Calculated properties

The reaction Si-H* + Hf(OMe)4 → Si-Hf(OMe)3* + MeOH (ligand exchange on a hydrogen-ended surface) on Si(100)-(2×1), with one H on each dimer atom (1.18 nm² cell) was studied in r2SCAN+rVV10 (remark: not checked against measurements), where its activation barrier (from the adsorbed state) equals 1.10 eV, its transition-state energy (relative to the separated reactants) equals 0.61 eV, its reverse barrier (from the adsorbed products) equals 0.69 eV and its overall barrier (largest rise from any state to a later one, desorption included) equals 1.27 eV.
Within ωB97M-V//r2SCAN+rVV10 with a CCSD(T) cluster correction, the etch step (*O)3SiF + CF3(g) → (*O)2SiF• + *OCF3 (CF3• breaking the Si-O back bond, from the O side) on SiO<sub>2</sub>(101) (α-cristobalite) with 4.9 F nm⁻² (1.63 nm² cell) (remark: this method missed its lab check on barriers; semilocal DFT tends to lower or remove radicals' barriers) is found to have an activation barrier (from the adsorbed state) of 3.56 eV, a transition-state energy (relative to the separated reactants) of 3.37 eV and an overall barrier (largest rise from any state to a later one) of 3.56 eV.
Within RPBE//r2SCAN+rVV10, the etch step (*N)2(*NH)SiF + HCOOH(g) → (*N)2SiF(OCHO)···*NH2 (HCOOH adding across the Si-N back bond (to *NH)) on (0001) surface of β-Si<sub>3</sub>N<sub>4</sub> with 6.0 NH<sub>2</sub> nm⁻² and 6.0 NH nm⁻² (1.50 nm² cell) (remark: r2SCAN+rVV10 missed its lab check on barriers; a lower path may exist) is found to have an activation barrier (from the adsorbed state) of 1.38 eV, a transition-state energy (relative to the separated reactants) of 1.25 eV and a reverse barrier (from an intermediate) of 0.38 eV.